Simulation summary

Cu2HgSiTe3S (Cm) by HSE06 => calculated Eg 0.79 eV